DFT results

## scheelite-type NaReO4, (001) facet, 8.7 Å slab
GGA-PBEsol results
surface formation energy: 0.19 J m-2

## B2PSb (R3m), (11-20) surface, 6.9 Å film
PET-OMat-S+D3(BJ) (machine-learned potential) results
surface formation energy: 1.45 J m-2

## CuAlSe2 (P42/m), (101) surface, 8.3 Å film
HSE results
surface formation energy: 0.35 J m-2

## VMo4 (C2/m), (100) surface, 18.9 Å film
MS-PBEl results
remark: doubtful: it includes the strain energy of another functional's geometry
surface formation energy: 3.11 J m-2

## BaAg4Sb2 (P42/mnm), (100) facet, 4.2 Å slab
vdW-DF3-opt2 results
remark: doubtful: it includes the strain energy of another functional's geometry
surface formation energy: 0.77 J m-2

## CaPtH4 (Immm), (100) facet, 11.6 Å slab
PET-OMat-S+D3(BJ) (machine-learned potential) results
surface formation energy: 0.78 J m-2

## Ta3W4Mo (P4/mmm), (110) facet, 4.5 Å slab
GGA-PBEsol results
surface formation energy: 3.25 J m-2

## Sc6IrCo5 (Cmmm), (010) facet, 19.7 Å slab
SevenNet-0 (machine-learned potential) results
surface formation energy: 1.55 J m-2

## RhSn (P63/mmc), (10-10) surface, 10.1 Å film
PET-OMAD-S (machine-learned potential) results
surface formation energy: 1.21 J m-2

## Fe5Si (P-3m1), (10-10) facet, 10.2 Å slab
GGA-PBEsol results
surface formation energy: 3.03 J m-2

## ordered Hf0.5Zr0.5Ga (I41md), (110) facet, 4.1 Å slab
MACE-MPA-0 (machine-learned potential) results
remark: doubtful
surface formation energy: 1.54 J m-2

## MoGeSi (P4/mmm), (110) facet, 9.2 Å slab
DFT-LDA results
remark: doubtful: it includes the strain energy of another functional's geometry
surface formation energy: 2.31 J m-2